Simulation summary

BePdF6 [R-3], (11-20) surface, 7.2 Å film / DFT-PBE (remark: doubtful: the gap is so narrow that the bands may be crossed or inverted) / computed direct gap E_g,dir 0.043 eV
CGeSi6 [Cm], (0 1 0) surface, d_slab = 3.7 Å / DFT-PBE / computed direct gap E_g,dir 0.830 eV